{"formula": "CaIrO3", "sg": "Cmcm", "case": "(100) surface, ending in CaIrO3 over CaIrO3", "xc": "r2SCAN", "azimuthally averaged tensile surface stress [N/m]": -0.2}
{"formula": "kesterite Cu2GeTe4Zn", "case": "vacant Ge site, under the most favorable growth conditions for the defect", "xc": "r2SCAN+rVV10 with HSE06 band edges", "remark": "further charges may be stable", "formation energy (charge -2, Fermi level at VBM) [eV]": 2.32, "formation energy (charge -3, Fermi level at VBM) [eV]": 3.27}
{"formula": "BiO6SbSn", "sg": "P312", "case": "vacant Bi site, under the most favorable growth conditions for the defect", "xc": "r2SCAN with HSE06 band edges", "formation energy (charge +1, Fermi level at VBM) [eV]": 6.46, "formation energy (charge -2, Fermi level at VBM) [eV]": 7.33, "formation energy (charge -3, Fermi level at VBM) [eV]": 8.09}
{"formula": "alpha-quartz silica", "sg": "P3221", "case": "silicon–oxygen divacancy", "xc": "HSE06", "remark": "v_O–v_Si(-2) may not be converged; v_O–v_Si(-4) may not be converged", "transition level ε(−2/−4) measured from the VBM [eV]": 7.76, "transition level ε(−2/−4) measured down from the CBM [eV]": 0.02}
{"formula": "akimotoite (MgSiO3)", "sg": "R-3", "case": "Si vacancy", "xc": "r2SCAN with HSE06 band edges", "remark": "further charges may be stable", "number of unpaired electrons (q = -2)": 2, "number of unpaired electrons (q = -3)": 1, "number of unpaired electrons (q = -4)": 0.00}
{"formula": "monoclinic arsenic telluride", "case": "substitutional I impurity at the Te site, Wyckoff position 4i (0.28, 0, 0.34), at the chemical potential limit that most favours the defect", "xc": "r2SCAN+rVV10 with HSE06 band edges", "remark": "further charges may be stable", "formation energy for EF in the middle of the band gap [eV]": 1.29}
{"formula": "Pt2Se3Tl", "sg": "P-3m1", "xc": "r2SCAN with HSE06 band edges", "p-type Fermi-level pinning energy relative to the valence band maximum [eV]": -0.67, "EC − EF at the n-type dopability limit [eV]": -0.19}
{"formula": "CdC6O4Cl2·3H2O", "sg": "C2/c", "case": "(010) surface, ending in 2 H over half a plane of O4H4 and 2 Cl", "xc": "r2SCAN+rVV10", "shift of the outer H atoms toward the vacuum, relative to the slab midplane [Å]": -0.64}
{"formula": "Ba3Bi2CaO9(01-12) surface", "sg": "P-3m1", "case": "terminated by a half-occupied layer of O over BaBi, from the bulk band edges", "xc": "r2SCAN", "electron affinity (EA) [eV]": 5.06}
{"formula": "CdTe (cadmium telluride)", "case": "pair made of a substitutional P impurity at the Te site and a substitutional P impurity at the Te site", "xc": "HSE06", "remark": "a lower state of P_Te–P_Te(+1) may be missing", "transition level ε(+2/+1) measured from the VBM [eV]": 0.17, "transition level ε(+2/+1) measured down from the CBM [eV]": 1.34, "transition level ε(+1/−2) measured from the VBM [eV]": 0.55, "transition level ε(+1/−2) measured down from the CBM [eV]": 0.96}
{"formula": "alpha-alumina", "case": "pair made of a vacant Al site and a substitutional F impurity at the O site", "xc": "PBE0", "transition level ε(0/−1) measured from the VBM [eV]": 1.93, "transition level ε(−1/−2) measured from the VBM [eV]": 2.15}
{"formula": "C14H20CoCuN4O12(10-2) surface", "sg": "P-1", "case": "terminated by a half-occupied layer of H2O2 over H", "xc": "r2SCAN+rVV10", "atom-projected moment m of the Cu atoms closest to the surface [μ_B]": 0.62, "atom-projected moment m of the Co atoms closest to the surface [μ_B]": 2.60}
{"formula": "CaAl2Ga2O7", "sg": "C2/c", "case": "random substitutional alloy", "xc": "r2SCAN", "mixing energy per atom (ΔE_mix) [meV per atom]": 3.1, "regular solution parameter Ω [eV per shared site]": 0.037, "density [g/cc]": 3.69, "departure of the cell volume from Vegard's law (positive if larger) [%]": 0.0}
{"formula": "BaS", "case": "Schottky pair, rock-salt", "xc": "r2SCAN", "remark": "not checked against measurements", "formation energy for non-interacting defects with full formal charges [eV]": 4.74}
{"formula": "F6NiPd(10-11) surface", "sg": "R-3", "case": "terminated by a half-occupied layer of Ni over F", "xc": "r2SCAN+U", "atom-projected moment m of the Ni atoms closest to the surface [μ_B]": 1.70}
{"formula": "VO", "sg": "Pmmn", "case": "(101) surface, ending in VO over VO, from the bulk band edges", "xc": "r2SCAN+U", "IP [eV]": 2.22}
{"formula": "CaReO4Cl·2H2O(110) surface", "sg": "Cmcm", "case": "terminated by O over Cl, from the bulk band edges", "xc": "HSE06", "IP [eV]": 8.46}
{"formula": "sulvanite (Cu3S4V)", "case": "substitutional F impurity at the S site", "xc": "r2SCAN with HSE06 band edges", "transition level ε(+1/0) measured from the VBM [eV]": 0.83, "transition level ε(+1/0) measured down from the CBM [eV]": 1.20, "transition level ε(0/−1) measured from the VBM [eV]": 1.75, "transition level ε(0/−1) measured down from the CBM [eV]": 0.29}
{"formula": "AlFeO5P(100) surface", "sg": "P21/c", "case": "terminated by Fe over O", "xc": "r2SCAN+U", "specific surface energy [J/m^2]": 0.81}
{"formula": "Be3F9RbZn", "sg": "P-6c2", "case": "substitutional Tb impurity at the Zn site", "xc": "r2SCAN with HSE06 band edges", "number of unpaired non-4f electrons (q = +1)": 0.00, "number of unpaired non-4f electrons (q = 0)": 1, "number of unpaired non-4f electrons (q = -1)": 0.00}
{"formula": "ordered In0.25Al0.75Sb(210) surface", "sg": "P-43m", "case": "terminated by Sb over InAl, from the bulk band edges", "xc": "r2SCAN+rVV10", "electron affinity (EA) [eV]": 3.42}
{"formula": "Be2CdSe3", "sg": "Fdd2", "case": "H at an interstitial site", "xc": "HSE06", "transition level ε(+1/−1) measured from the VBM [eV]": 1.55, "transition level ε(+1/−1) measured down from the CBM [eV]": 1.80}
{"formula": "Cs2H12N6Sn", "sg": "P-3", "case": "vacant N site", "xc": "HSE06", "transition level ε(+1/0) measured from the VBM [eV]": 3.29, "transition level ε(+1/0) measured down from the CBM [eV]": 0.95, "transition level ε(0/−1) measured from the VBM [eV]": 3.39, "transition level ε(0/−1) measured down from the CBM [eV]": 0.85}
{"formula": "As2CaMg2", "sg": "P-3m1", "case": "substitutional Li impurity at the Ca site, under the most favorable growth conditions for the defect", "xc": "r2SCAN with HSE06 band edges", "formation energy (charge 0, Fermi level at VBM) [eV]": 1.12, "formation energy (charge -1, Fermi level at VBM) [eV]": 1.15}